crystal; case; functional; remark; result
amorphous Ga₂O₃ (a-Ga₂O₃); "O atom (neighbours Ga at 1.87 Å (which has 4 O), Ga at 1.88 Å (5 O), Ga at 1.89 Å (4 O); 2.4 Å from the defect) at an O vacancy (charge 0; the missing O was bonded to 4 Ga; nearest metals Ga at 1.5 Å, Ga at 1.8 Å, Ga at 2.3 Å, Ga at 2.3 Å and Ga at 3.4 Å)"; r2SCAN; "such values missed their lab check; a learned potential made the glass"; "quadrupole coupling C_Q of ¹⁷O 7.29 MHz; field-gradient asymmetry η 0.14"
amorphous InGaZnO4 (cooled at 3 K/ps); O atom (bonded to 2 In and 2 Zn at 2.00 to 2.21 Å), defect-free, quenched sample 3; r2SCAN; "such values missed their lab check; a learned potential made the glass"; "quadrupole coupling C_Q of ¹⁷O 3.04 MHz; field-gradient asymmetry η 0.41"
amorphous indium zinc oxide with an atomic In:Zn ratio of 1:3; "O atom (bonded to 3 In and 1 Zn; 3.05 Å from the defect) at an O vacancy holding two H (charge +2; as one H on metal and a hydroxyl; the missing O was bonded to 1 In and 3 Zn; nearest metals Zn at 2.0 Å, Zn at 2.3 Å, Zn at 2.4 Å, In at 2.4 Å and Zn at 3.2 Å)"; r2SCAN; "such values missed their lab check; a learned potential made the glass"; "quadrupole coupling C_Q of ¹⁷O 2.87 MHz; field-gradient asymmetry η 0.33"
amorphous indium zinc oxide with an atomic In:Zn ratio of 2:1; "O atom (bonded to 3 In; 2.91 Å from the defect) at an O vacancy (charge 0; the missing O was bonded to 3 In; nearest metals In at 1.7 Å, In at 1.8 Å, In at 2.8 Å, In at 3.3 Å and In at 3.7 Å)"; HSE06 on r2SCAN geometries; "such values missed their lab check; a learned potential made the glass"; quadrupole coupling C_Q of ¹⁷O 2.86 MHz
amorphous indium zinc oxide with an atomic In:Zn ratio of 1:1; "O atom (bonded to 3 In and 1 Zn; 3.42 Å from the defect) at interstitial H (charge +1; as a hydroxyl; nearest metals Zn at 2.4 Å, Zn at 2.6 Å, In at 2.6 Å, In at 2.8 Å and In at 3.0 Å)"; LAK on r2SCAN geometries; "such values missed their lab check; a learned potential made the glass; the sign means little, as η is near 1"; quadrupole coupling C_Q of ¹⁷O 2.14 MHz
non-crystalline In–Ga–Zn oxide with [In]:[Ga]:[Zn] = 1:4:1; O atom (bonded to 2 Ga and 1 Zn at 1.88 to 1.91 Å), pristine structure from quench run 2; r2SCAN; "such values missed their lab check; a learned potential made the glass"; "quadrupole coupling C_Q of ¹⁷O 6.19 MHz; field-gradient asymmetry η 0.34"
non-crystalline In–Ga–Zn oxide with [In]:[Ga]:[Zn] = 5:1:6; "O atom (bonded to 3 In and 2 Zn; to 3 In and 1 Zn without the defect; 2.42 Å from the defect) at an O vacancy holding one H (charge +1; as H on metal; the missing O was bonded to 2 In and 2 Zn; nearest metals Zn at 2.0 Å, In at 2.3 Å, Zn at 2.4 Å, In at 2.5 Å and Zn at 2.9 Å)"; LAK on r2SCAN geometries; "such values missed their lab check; a learned potential made the glass"; quadrupole coupling C_Q of ¹⁷O 1.80 MHz
amorphous In-Ga-Zn oxide (In:Ga:Zn = 10:1:1); "O atom (bonded to 2 In, 1 Ga and 1 Zn; 2.92 Å from the defect) at an O vacancy holding one H (charge -1; as H on metal; the missing O was bonded to 3 In; nearest metals Ga at 1.6 Å, In at 2.1 Å, In at 2.1 Å, In at 2.2 Å and In at 3.9 Å)"; HSE06 on r2SCAN geometries; "such values missed their lab check; a learned potential made the glass; it may ionize in a larger cell; metals trap two of the electrons, and in HSE06 such forms are almost never as stable as charge +1"; quadrupole coupling C_Q of ¹⁷O 2.70 MHz
non-crystalline In–Ga–Zn oxide with [In]:[Ga]:[Zn] = 1:1:4; "O atom (bonded to 2 In and 2 Zn; to 1 In, 1 Ga and 2 Zn without the defect; 2.52 Å from the defect) at interstitial H (charge -1; as H on metal; nearest metals Ga at 1.5 Å, In at 2.3 Å, Zn at 2.5 Å, Zn at 2.5 Å and Zn at 3.1 Å)"; r2SCAN; "such values missed their lab check; a learned potential made the glass; usually not the lowest form at this charge; includes a lasting rearrangement of the glass"; "quadrupole coupling C_Q of ¹⁷O 1.82 MHz; field-gradient asymmetry η 0.53"
non-crystalline In–Ga–Zn oxide with [In]:[Ga]:[Zn] = 2:3:1; "O atom (bonded to 1 In and 2 Ga; 3.66 Å from the defect) at interstitial H (charge -1; as a hydroxyl; nearest metals Ga at 2.5 Å, Ga at 2.7 Å, In at 2.8 Å, In at 3.0 Å and Ga at 3.2 Å)"; LAK on r2SCAN geometries; "such values missed their lab check; a learned potential made the glass; it may ionize in a larger cell; metals trap two of the electrons, and in HSE06 such forms are almost never as stable as charge +1"; quadrupole coupling C_Q of ¹⁷O 4.97 MHz
amorphous In-Ga-Zn oxide (In:Ga:Zn = 2:1:1); O atom (bonded to 2 In and 1 Ga at 1.86 to 2.14 Å), defect-free, quenched sample 4; HSE06 on r2SCAN geometries; "such values missed their lab check; a learned potential made the glass"; quadrupole coupling C_Q of ¹⁷O 5.83 MHz
non-crystalline In–Ga–Zn oxide with [In]:[Ga]:[Zn] = 1:3:6; "O atom (bonded to 1 Ga and 2 Zn; 3.81 Å from the defect) at an O vacancy holding one H (charge +1; as H on metal; the missing O was bonded to 1 In, 1 Ga and 2 Zn; nearest metals Ga at 1.9 Å, Zn at 2.0 Å, Zn at 2.4 Å, In at 2.8 Å and Zn at 3.6 Å)"; r2SCAN; "such values missed their lab check; a learned potential made the glass"; "quadrupole coupling C_Q of ¹⁷O 5.53 MHz; field-gradient asymmetry η 0.29"
non-crystalline In–Ga–Zn oxide with [In]:[Ga]:[Zn] = 4:1:1; "O atom (bonded to 3 In; to 3 In and 1 Zn without the defect; 3.46 Å from the defect) at interstitial H (charge -1; as H on metal; nearest metals In at 1.8 Å, In at 2.5 Å, In at 2.9 Å, Zn at 3.3 Å and Zn at 3.5 Å)"; HSE06 on r2SCAN geometries; "such values missed their lab check; a learned potential made the glass; usually not the lowest form at this charge; includes a lasting rearrangement of the glass"; quadrupole coupling C_Q of ¹⁷O 5.15 MHz
amorphous indium gallium oxide with an atomic In:Ga ratio of 1:2; "O atom (bonded to 2 In and 2 Ga; 3.77 Å from the defect) at an O vacancy holding one H (charge +1; as H on metal; the missing O was bonded to 4 In; nearest metals In at 2.1 Å, In at 2.2 Å, In at 2.3 Å, Ga at 3.3 Å and In at 3.6 Å)"; HSE06 on r2SCAN geometries; "such values missed their lab check; a learned potential made the glass"; quadrupole coupling C_Q of ¹⁷O 3.02 MHz
amorphous indium zinc oxide with an atomic In:Zn ratio of 5:1; "O atom (bonded to 4 In; 3.15 Å from the defect) at an O vacancy (charge 0; the missing O was bonded to 4 In; nearest metals In at 2.1 Å, In at 2.2 Å, In at 2.6 Å, In at 2.7 Å and Zn at 3.3 Å)"; LAK on r2SCAN geometries; "such values missed their lab check; a learned potential made the glass; the structure isn't a minimum in HSE06"; quadrupole coupling C_Q of ¹⁷O 2.31 MHz
non-crystalline In–Ga–Zn oxide with [In]:[Ga]:[Zn] = 4:2:3; "O atom (bonded to 1 In, 1 Ga and 2 Zn; 2.94 Å from the defect) at an O vacancy holding two H (charge +2; as one H on metal and a hydroxyl; the missing O was bonded to 2 In and 2 Ga; nearest metals Ga at 1.8 Å, Ga at 2.2 Å, In at 2.4 Å, In at 2.5 Å and Zn at 3.5 Å)"; r2SCAN; "such values missed their lab check; a learned potential made the glass"; "quadrupole coupling C_Q of ¹⁷O 4.79 MHz; field-gradient asymmetry η 0.19"
non-crystalline In–Ga–Zn oxide with [In]:[Ga]:[Zn] = 1:1:2; "O atom (bonded to 1 In and 2 Zn; 2.88 Å from the defect) at interstitial H (charge -1; as H on metal; nearest metals Zn at 1.7 Å, In at 2.0 Å, Zn at 2.5 Å, Ga at 3.1 Å and Zn at 3.1 Å)"; HSE06 on r2SCAN geometries; "such values missed their lab check; a learned potential made the glass; usually not the lowest form at this charge; the sign means little, as η is near 1"; quadrupole coupling C_Q of ¹⁷O -4.45 MHz
non-crystalline In–Ga–Zn oxide with [In]:[Ga]:[Zn] = 5:1:3; O atom (bonded to 3 In at 2.12 to 2.18 Å), pristine structure from quench run 1; r2SCAN; "such values missed their lab check; a learned potential made the glass"; "quadrupole coupling C_Q of ¹⁷O 4.23 MHz; field-gradient asymmetry η 0.53"
non-crystalline In–Ga–Zn oxide with [In]:[Ga]:[Zn] = 1:2:1; "O atom (bonded to 1 In and 2 Ga; 3.25 Å from the defect) (the lower in coupling of 2 such) at an O vacancy (charge +2; the missing O was bonded to 2 In and 1 Ga; nearest metals Ga at 2.0 Å, In at 2.0 Å, In at 2.9 Å, In at 3.4 Å and Ga at 3.5 Å)"; HSE06 on r2SCAN geometries; "such values missed their lab check; a learned potential made the glass; includes a lasting rearrangement of the glass"; quadrupole coupling C_Q of ¹⁷O 6.08 MHz
non-crystalline In–Ga–Zn oxide with [In]:[Ga]:[Zn] = 2:2:1; O atom (bonded to 3 Ga at 1.82 to 1.91 Å), pristine structure from quench run 5; r2SCAN with semicore states; "such values missed their lab check; a learned potential made the glass; the sign means little, as η is near 1"; quadrupole coupling C_Q of ¹⁷O -2.59 MHz
amorphous In₂O₃ (a-In₂O₃); O atom (bonded to 3 In at 2.04 to 2.24 Å), pristine structure from quench run 2; r2SCAN with semicore states; "such values missed their lab check; a learned potential made the glass"; quadrupole coupling C_Q of ¹⁷O -3.99 MHz
non-crystalline In–Ga–Zn oxide with [In]:[Ga]:[Zn] = 3:1:2; O atom (bonded to 2 In and 1 Zn at 1.91 to 2.07 Å), pristine structure from quench run 1; LAK on r2SCAN geometries; "such values missed their lab check; a learned potential made the glass"; quadrupole coupling C_Q of ¹⁷O 4.06 MHz
amorphous In-Ga-Zn oxide (In:Ga:Zn = 2:1:3); "O atom (bonded to 1 In and 3 Zn; 3.06 Å from the defect) at interstitial H (charge -1; as a hydroxyl; nearest metals Zn at 2.3 Å, Zn at 2.4 Å, Zn at 2.5 Å, In at 2.5 Å and Zn at 2.7 Å)"; HSE06 on r2SCAN geometries; "such values missed their lab check; a learned potential made the glass; it may ionize in a larger cell; metals trap two of the electrons, and in HSE06 such forms are almost never as stable as charge +1; includes a lasting rearrangement of the glass; the sign means little, as η is near 1"; quadrupole coupling C_Q of ¹⁷O 1.57 MHz
amorphous indium gallium oxide with an atomic In:Ga ratio of 1:1; O atom (bonded to 1 In and 3 Ga at 1.87 to 2.30 Å), pristine structure from quench run 2; r2SCAN with semicore states; "such values missed their lab check; a learned potential made the glass"; quadrupole coupling C_Q of ¹⁷O 3.38 MHz